Q: What does optB88-vdW give for Ga7P5Sb2 (space group R3m, rhombohedral)?
A: The atomic volume is 24 Å3/atom.

Task: estimate the PET-OMat-S+D3(BJ) (machine-learned potential) result for Li7VO6 (space group R3, rhombohedral).
Answer: atomic volume 8 Å3/atom

Q: What does rev-vdW-DF2 give for AsSe2 (space group C2/m, monoclinic)?
A: The atomic volume is 25 Å3/atom.

Task: estimate the PET-OMat-S (machine-learned potential) result for Zr3Ta2AlC2 (space group P3m1, trigonal).
Answer: atomic volume 17 Å3/atom

Task: estimate the r2SCAN result for RbKBa2Sb2 (space group P-6m2, hexagonal).
Answer: atomic volume 40 Å3/atom

Q: What does PBEsol give for RbAlPH (space group P63mc, hexagonal)?
A: The atomic volume is 21 Å3/atom.

Task: estimate the r2SCAN result for NbPdSi (space group Pnma, orthorhombic) (under biaxial strain of +1% in the (001) plane).
Answer: atomic volume 15 Å3/atom

Q: What does PBEsol give for PbSn2HgSe4 (space group Imma, orthorhombic) (ordered Imma structure with 62% unlike-atom pairs)?
A: The atomic volume is 26 Å3/atom.

Task: estimate the r2SCAN result for YFeC2 (space group Cc, monoclinic).
Answer: atomic volume 12 Å3/atom

Q: What does PBEsol give for La4ScSbSe2 (space group P2/m, monoclinic)?
A: The atomic volume is 30 Å3/atom.

Task: estimate the PBEsol+U result for La2Ir3PdSi4 (space group P-4m2).
Answer: atomic volume 17 Å3/atom

Task: estimate the SCAN+rVV10 result for Be2Mg3Se2Te3 (space group R3m, rhombohedral) (under biaxial strain of +2% in the (0001) plane).
Answer: atomic volume 27 Å3/atom

Q: What does PBEsol give for Mg5Ni6Al (space group Immm, orthorhombic)?
A: The atomic volume is 13 Å3/atom.

Q: What does PET-MAD-S 1.6 (machine-learned potential) give for TlRbK2Cl4 (space group P2/m, monoclinic)?
A: The atomic volume is 33 Å3/atom.

Task: estimate the PBEsol result for Nb6CrOsRu4 (space group Immm).
Answer: atomic volume 15 Å3/atom

Q: What does HSE06 give for SiSn (space group P4122)?
A: The atomic volume is 27 Å3/atom.

Q: What does PBEsol give for LaAlTiO5 (space group C2/c) (-1.5% biaxial strain in the (001) plane)?
A: The atomic volume is 12 Å3/atom.

Task: estimate the PBEsol result for InGa2AlP2N2 (space group P2, monoclinic) (-2% [010] uniaxial strain).
Answer: atomic volume 16 Å3/atom

Q: What does HSE06 give for NbPd2 (space group Immm, orthorhombic) (P = 6 GPa)?
A: The atomic volume is 15 Å3/atom.

Task: estimate the r²SCAN+SOC result for Zn2InSb2 (space group I4/mmm, tetragonal).
Answer: atomic volume 25 Å3/atom

Task: estimate the MACE-MPA-0 (machine-learned potential) result for Ti2In3 (space group P4/m, tetragonal).
Answer: atomic volume 20 Å3/atom

Q: What does r2SCAN give for TiWMn (space group I4mm, tetragonal) (under biaxial strain of +1% in the (110) plane)?
A: The atomic volume is 14 Å3/atom.

Q: What does MACE-MPA-0 (machine-learned potential) give for CuGe2As3 (space group Cc) (at 0.5 GPa)?
A: The atomic volume is 22 Å3/atom.

Task: estimate the PBEsol result for Hg2SeTe (space group I-42m, tetragonal).
Answer: atomic volume 32 Å3/atom

Q: What does HSE06 give for Li2MgSnSe4 (space group I-4, tetragonal)?
A: The atomic volume is 26 Å3/atom.

Task: estimate the LDA result for Sb4S3 (space group R-3m, rhombohedral) (under biaxial strain of +1% in the (0001) plane).
Answer: atomic volume 25 Å3/atom

Task: estimate the PBEsol result for Mg3Y4Ga (space group P4/mmm, tetragonal).
Answer: atomic volume 25 Å3/atom

Task: estimate the HSE06 result for MgIrRuNiC (space group Pmmm, orthorhombic).
Answer: atomic volume 12 Å3/atom

Task: estimate the SevenNet-0 (machine-learned potential) result for SnGe3S4 (space group Pmmm, orthorhombic).
Answer: atomic volume 21 Å3/atom

Task: estimate the PBEsol result for AuAlTi2O6 (space group P4/mmm, tetragonal).
Answer: atomic volume 11 Å3/atom

Task: estimate the MACE-MPA-0 (machine-learned potential) result for Pd2NiSn4 (space group C2/m).
Answer: atomic volume 21 Å3/atom

Q: What does PBEsol give for CaCu2SiTe3S (space group Pc)?
A: The atomic volume is 26 Å3/atom.